Q: What does DD-PBE0 on HSE06 geometries give for a complex of an Al substitutional on B and antisite B on the N sublattice in h-boron nitride (space group P6₃/mmc, No. 194) (at the measured lattice, charge +1, spin 1/2, about Cs symmetry, nucleus: Al with 3 N at 1.77 to 1.99 Å, part of the defect, 2.19 Å from the atom with the most spin)?
A: The local spin population from Voronoi analysis is 0.129 electrons.

Task: estimate the optB88-vdW//rev-vdW-DF2 result for CF₃C(O)CCO* on Rh(100) (remark: the same calculation in rev-vdW-DF2 missed its lab check).
Answer: formation energy relative to H₂O(g), CH₄(g), HF(g) and H₂(g) 6.15 eV

Task: estimate the HSE06 on r²SCAN+rVV10 geometries result for zinc blende AlN with Sr on 4.17% of the cation sites and Hf on 4.17% of the cation sites (stress-free, one quasi-random Al44Sr2Hf2N48 cell) (remark: not checked against measurements).
Answer: ΔE relative to wurtzite 78.6 meV per formula unit

Q: What does LAK on r²SCAN geometries give for an O atom (bonded to 2 In, 1 Ga and 1 Zn; 2.76 Å from the defect) at interstitial H (charge -1; as a hydroxyl; nearest metals Zn at 2.6 Å, Zn at 2.7 Å, In at 2.7 Å, Ga at 3.0 Å and Zn at 3.2 Å) in amorphous multicomponent oxide with In, Ga and Zn cations in a mole ratio of 2:1:2 (remark: such values missed their lab check; a learned potential made the glass; it may ionize in a larger cell; metals trap two of the electrons, and in HSE06 such forms are almost never as stable as charge +1; includes a lasting rearrangement of the glass)?
A: The ¹⁷O quadrupolar coupling constant C_Q is 2.06 MHz.

Q: What does harmonic transition-state theory on optB88-vdW//rev-vdW-DF2 give for *MoF₅ → *MoF₄ + *F on Mo(110) predosed with silicon to 10.7 atoms nm⁻² (surface cell area 1.12 nm²) (remark: the same calculation in rev-vdW-DF2 missed its lab check on clean surfaces' barriers; a ligand has nearly left the adsorbed molecule; may be too fast, as any rise to the separated fragments isn't counted)?
A: The log10(kf/s⁻¹) at 200 °C is 11.9, the log10(kf/s⁻¹) at 300 °C is 12.0 and the log10(kf/s⁻¹) at 400 °C is 12.0.

Q: What does r²SCAN+rVV10 give for the reaction HBr(g) → Br(surface) + 1/2 H2(g) on initially bare W(110), after adsorbing 14.2 Br per nm² (0.85 nm² cell) (remark: this method missed its lab check; a rebuilt layer, which a real surface needn't reach)?
A: The average reaction energy from zero to this coverage is -1.14 eV.

Task: estimate the CCSD(T)//ωB97X-D3(BJ) result for the gas-phase reaction Si(OCH₃)₂(OH)₂ + H₂O → Si(OCH₃)(OH)₃ + CH₃OH.
Answer: molar reaction enthalpy ΔrH at T = 298 K 4.1 kJ/mol

Q: What does LAK on r²SCAN geometries give for an In atom (bonded to 5 O; 3.65 Å from the defect) at an O vacancy holding two H (charge 0; as two H on metals; the missing O was bonded to 1 In and 2 Ga; nearest metals Ga at 2.0 Å, Ga at 2.2 Å, In at 2.3 Å, Ga at 2.8 Å and Ga at 3.5 Å) in amorphous InGaO_x (In/Ga = 1/2) (remark: such values missed their lab check, which had only other elements; a learned potential made the glass)?
A: The ¹¹⁵In quadrupole coupling C_Q (eQV_zz/h) is 322 MHz.

Task: estimate the PBEsol on HSE06 geometries result for a Ni substitutional on Zr in monoclinic zirconium(IV) oxide (charge +2, spin 1, about C1 symmetry, nucleus: Zr with 7 O at 2.03 to 2.38 Å, 2.38 Å from the atom with the most spin) (remark: a lower, rearranged state exists).
Answer: local spin population from Voronoi analysis -0.018 electrons

Q: What does PBEsol on r²SCAN geometries give for Be diffusion via vacancies in RuAl (ruthenium monoaluminide) (space group Pm3̄m, No. 221) (occupying the Ru lattice site, associated with a missing Ru atom) (remark: not checked against measurements; an upper bound; activation energies built on it missed their lab check)?
A: The migration barrier in all three dimensions is 2.46 eV and the energy of the highest solute–vacancy exchange transition state above the lowest-energy solute–vacancy pair is 2.07 eV.

Q: What does DFT (r2SCAN) give for an O atom (bonded to 2 In and 1 Zn; 2.43 Å from the defect) at an O vacancy holding two H (charge +2; as one H on metal and a hydroxyl; the missing O was bonded to 2 In and 1 Ga; nearest metals Ga at 1.8 Å, In at 2.1 Å, In at 2.5 Å, Ga at 2.9 Å and Zn at 3.1 Å) in amorphous multicomponent oxide with In, Ga and Zn cations in a mole ratio of 2:3:1 (remark: such values missed their lab check; a learned potential made the glass)?
A: The ¹⁷O quadrupolar coupling constant C_Q is 5.50 MHz and the electric field gradient asymmetry parameter is 0.36.

Task: estimate the BEEF-vdW on rev-vdW-DF2 geometries result for an ordered monolayer of the phosphonic acid C6H7O3P (R-PO(OH)2 → RPO3H* + ½ H2, R = phenyl) on bare WC(0001), ending in W (3.9 × 10¹⁴ molecules/cm², 2 per cell) (remark: not checked against measurements).
Answer: ΔE_rxn per molecule (vs uncoated surface + gas, negative if favourable) -2.50 eV and bare-surface work function Φ0 5.11 eV

Q: What does a mean-field microkinetic model on optB88-vdW//rev-vdW-DF2 (worse than guessing on published processes) give for CoSi₂ growth by thermal ALD from the tetramethylethylenediamine complex Co(tmeda)Cl₂ followed by SiH₄ on a CoSi₂(110) surface terminated by both Co and Si (doses: 10 Pa for 2 s then 100 Pa for 10 s, with 5 s purges, tmeda: tetramethylethylenediamine) (remark: this model missed its lab check; growth from the precursor alone may be false; the model has no sink for the precursor's carbon, so any that stays limits growth; some by-products' volatility is assumed; saturation is unsure, as dense layers rebuild the surface; self-limited growth, with solid C favoured; the amount may depend on the film's assumed reach)?
A: The net areal density of Co atoms added per cycle at 200 °C is 14 atoms/nm², the net areal density of Si atoms added per cycle at 200 °C is 29 atoms/nm², the net areal density of Co atoms added per cycle at 300 °C is 24 atoms/nm², the net areal density of Si atoms added per cycle at 300 °C is 47 atoms/nm², the net areal density of Co atoms added per cycle at 400 °C is 24 atoms/nm² and the net areal density of Si atoms added per cycle at 400 °C is 47 atoms/nm².

Q: What does PBEsol on r²SCAN+rVV10 geometries give for a short-circuited Pt(001)/PbTiO₃(001)/Pt(001) capacitor with a tetragonal P4mm film (PbO-terminated, 17 cation planes thick, fcc Pt electrodes lattice-matched to the film, sharp monodomain model, top interface's terminal cations fully replaced by Ba, P pointing up, toward the top interface) (remark: the same calculation in HSE06 missed its lab check; carriers spilled into the film in r2SCAN+rVV10, so barriers and fields reflect a pinned band edge, not the interface)?
A: The electron barrier Φe at the interface with negative bound polarization charge is 0.98 eV, the electron SBH at the interface on the head side of the polarization vector is -0.14 eV, the p-type SBH (polarization away from the interface) is 0.67 eV and the hole Schottky barrier height with polarization pointing toward the interface is 1.78 eV.

Q: What does r²SCAN+rVV10 give for the reaction O-InCl2* + H2O → O-InCl(OH)* + HCl (co-reactant's ligand exchange; following O-H* + InCl3 → O-InCl2* + HCl; the grafted In is bonded to one O and one OH of the surface) on hydroxylated bixbyite In₂O₃(111) surface with a bridging OH density of 3.4 nm⁻² (1.78 nm² surface cell)?
A: The ΔZPE_ads before reaction is 0.07 eV and the zero-point vibrational contribution to the energy of reaction, from isolated reactants to isolated products is -0.07 eV.

Q: What does PBEsol on HSE06 geometries give for a C vacancy (charge -2; 5.6 Å into the 4H-SiC from the interface; nearest its centre are Si at 1.2 Å, Si at 1.8 Å and Si at 1.8 Å) in a stack of SiO₂ layer on the 4H-SiC(11̄00) surface (remark: atoms' shifts narrowly missed their lab check; one small model of the interface)?
A: The initial-state contribution to the defect-induced Si 2p binding-energy shift of an atom 1.2 Å from the defect's center is -0.95 eV, the defect-induced Si 2p XPS binding energy shift in the initial-state approximation, averaged over 2 atoms located 1.8 Å from the center of the defect is -1.33 eV, the initial-state contribution to the defect-induced Si 2p binding-energy shift of an atom 1.9 Å from the defect's center is -1.38 eV, the mean initial-state C 1s core-electron binding energy shift (ΔCEBE) induced by the defect on 2 atoms lying 2.9 Å from its centre, the lower in value of 2 classes at that radius is -1.03 eV, the defect-induced initial-state C 1s binding-energy shift for one atom 2.9 Å from the defect center (higher-valued of 2 site types at that distance) is -0.46 eV and the defect-induced C 1s core-level binding energy shift (initial-state approximation, single atom at 3.0 Å from the defect centre, lower-valued of 2 groups there) is -1.13 eV.

Task: estimate the HISS result for Si on N's site with added H near the interface of Si3N4 on the polar faces of GaN (3.9 Å deep in GaN, interface 1, Ga-face (0001) GaN/Si₃N₄) (remark: one site in one model; shallow levels aren't counted; includes a wider rearrangement of the stack; its depth differs with its charge).
Answer: stable charge state q at EF = EV (GaN) 4 e and lowest-energy charge state with the Fermi level at the GaN CBM 0.00 e

Q: What does HSE06 at r²SCAN's lattice give for a complex of antisite P on the In sublattice and a Sn substitutional on In in InP (indium monophosphide) (q = +1, point group Cs)?
A: The interatomic distance d_P–P from the defect P, averaged over 3 adjacent P atoms (single-k-point calculation, 64-site supercell) is 2.257 Å.

Task: estimate the r²SCAN+rVV10 result for ClF₃ on the 2×1 Ge(100) surface, each dimer half OH- and half H-terminated, with the OH ends all on one side of the row (0.78 intact molecules per nm²) (remark: not checked against measurements; at best metastable, as a reacted form is lower in r2SCAN+rVV10).
Answer: energy of adsorption, negative when adsorption is favorable -0.92 eV

Q: What does DFT (PBEsol) give for Re_2 on clean TaC(100) (most stable structure located, not reacted with the substrate) (remark: the same calculation in r2SCAN+rVV10 missed its lab check)?
A: The energy per atom to break the cluster up completely into isolated adatoms on the surface is 1.09 eV, the E_detach (one atom to an isolated adatom) is 2.19 eV, the energy per atom above the bulk-metal reference is 2.63 eV and the per-atom atomization energy of the supported cluster, to free atoms and the bare surface is 6.16 eV.

Task: estimate the DFT (r2SCAN) result for a complex of an Al substitutional on Si and an O monovacancy in zircon-type ZrSiO₄ (global-minimum configuration found for each charge state) (remark: the supercell may bias an open shell's anisotropy; not checked against measurements).
Answer: lowest eigenvalue of the elastic dipole tensor in charge state +2, with the Fermi level at the VBM (positive for lattice expansion) 2.4 eV, intermediate principal value of the elastic dipole tensor (positive = expansive) for charge state +2, Fermi level at the VBM 4.4 eV and elastic dipole tensor, max. principal value (q = +2, EF at VBM, > 0 for expansion) 16.4 eV

Q: What does RPBE//r²SCAN+rVV10 give for the etch step (*N)2(*NH)SiH + HCl(g) → (*N)2(*NH)SiCl + H2(g) (HCl replacing H) on β-phase Si₃N₄(0001) with 6.0 Si-H and 6.0 NH per square nanometre (1.50 nm² surface cell) (remark: not checked against measurements)?
A: The energy of adsorption before reaction (negative = favourable) is -0.06 eV, the energy of the separated products relative to the separated reactants is -0.62 eV, the adsorbed product complex energy with respect to the isolated reactants is -0.60 eV and the E_des of the gaseous product is -0.03 eV.

Task: estimate the RPBE ΔSCF on r²SCAN+rVV10 geometries result for a surface Ni atom (bonded to 5 Si, and to Ta of the adsorbate; 0.2 Å below the adsorbate-free surface's top heavy atom) beside intact adsorbed TaF5 on bare NiSi(010), in the setting Pnma, whose b is the shortest axis (coverage 0.89 per nm²) (remark: its lab check passed, but had no case like this; the thin slab distorts; the surface is metastable, as it has a lower form; partly dissociated, with a bond stretched by over 18%; at best metastable, as a reacted form is lower).
Answer: Ni 2p3/2 core-level shift with respect to the substrate line 0.15 eV

Task: estimate the r²SCAN with HSE06 band edges result for a P interstitial defect in cubic zinc monosulfide (remark: a lower state may be missing; the host's gap may be too narrow).
Answer: ε(+1/0) − Ev 1.39 eV, Ec − ε(+1/0) 1.98 eV, ε(0/−1) − Ev 2.10 eV and Ec − ε(0/−1) 1.28 eV

Task: estimate the DFT (r2SCAN) result for monolayer Pb₂SSe in the SnS structure, Pb and S on top, Pb and Se at the bottom (optimized after seeding polar displacements) (remark: not checked against measurements).
Answer: unit-cell length along the armchair direction 4.353 Å, unit-cell length along the zig-zag direction 4.296 Å, vertical centre-to-centre distance between the highest and lowest atoms 2.85 Å, in-plane polar displacement of the cations along the armchair (AC) direction 0.164 Å, in-plane polarization P_2D 122 pC/m and ΔV (vacuum above minus vacuum below) 0.094 V

Task: estimate the DFT (PBEsol) result for sulfur diffusion along the (001) Σ5 twist boundary in fcc Ir (remark: the same calculation in r2SCAN missed its lab check).
Answer: solute segregation energy from the preferred site in bulk iridium (negative for binding) -1.63 eV

Task: estimate the DFT (PBEsol) result for yttrium- and chlorine-doped tetragonal ZrO₂ (space group P42/nmc) with Y on 6.25% of the cation sites and Cl on 3.12% of the anion sites (fully relaxed Zr₃₀Y₂O₆₂Cl₂ supercell, one special quasi-random structure) (remark: not checked against measurements; the tetragonal cell is distorted, and is tetragonal only on average).
Answer: average high-frequency dielectric constant ε∞ 5.50

Q: What does r²SCAN+rVV10 give for an α-In₂Se₃-type monolayer of GaInSeTe₂ with Te-Ga-Se-In-Te stacking from the bottom (the polar form is the one with its fourfold metal below, lowest form kept from a search in a 1×1 cell, on the polar form's lattice, space group P3m1) (remark: not checked against measurements; only roughly relaxed, and may have returned to the polar or another known form)?
A: The absolute value of the vacuum-level step across it is 1.12 V and the vertical centre-to-centre distance between the highest and lowest atoms is 6.71 Å.

Task: estimate the RPBE on rescaled r²SCAN geometries result for a free-standing (100) slab, 0.69 nm thick, of NbAs (niobium monoarsenide) (space group I4₁md, No. 109) (4-atomic-layer slab, ordered Cl adsorption on the top side at a coverage of 2.4 × 10¹⁴ atoms/cm², conduction along [010] at 300 K) (remark: not checked against measurements; a slightly lower magnetic state may exist).
Answer: ballistic-limit G/W (chemical potential shift Δμ = -0.2 eV) 3.17 G₀/nm, ballistic-limit G/W (chemical potential shift Δμ = -0.1 eV) 2.82 G₀/nm, ballistic-limit G/W (chemical potential shift Δμ = +0.1 eV) 3.40 G₀/nm and ballistic-limit G/W (chemical potential shift Δμ = +0.2 eV) 2.76 G₀/nm

Task: estimate the PBE0-D3(BJ)/SMD//B3LYP-D4 result for the aqueous etch step in which H2O cleaves the Ge-Ge bond of Ge(GeH₃)₃-GeH₃ (cluster model of Ge) with assistance from H₃PO₄ (with 3 extra water molecules treated explicitly, 1 mol L⁻¹ etchant, direct pathway involving no adduct) (remark: this method missed its lab check; the change with temperature is unreliable; ωB97M-V's barriers for Ge and SiGe are far above those from measured etch rates).
Answer: per-bond log10 TST rate (rate in s⁻¹) for 1 M etchant at T = 80 °C -15.5 and per-bond log10 TST rate (rate in s⁻¹) for 1 M etchant at T = 160 °C -12.0

Task: estimate the PBE0-D3(BJ)//ωB97X-D3(BJ) result for the gas-phase oxidative addition of NH₃ to IrH(PF₃)₃ to form IrH₂(NH₂)(PF₃)₃ (remark: the same calculation in ωB97M-V missed its lab check on transition metals' reaction enthalpies; a species has a lower, rearranged form; strong spin-orbit coupling is left out; the path may end in a higher isomer of the product; a species is a high-lying triplet, not what would really form).
Answer: molar reaction enthalpy ΔrH at T = 298 K 219.6 kJ/mol

Task: estimate the HSE06 on r²SCAN+rVV10 geometries result for the polar Pca2₁ phase of Hf₀.₅Zr₀.₅O₂ with 6.25 cat.% Ca and compensating vacancies on 3.12% of O sites (lattice-matched to the polar phase's (111) plane under 0% biaxial strain, own minimum-energy orientation, cation disorder from a single Hf₁₅Zr₁₅Ca₂O₆₂ SQS) (remark: not checked against measurements).
Answer: calculated energy band gap (counting any defect levels) 5.09 eV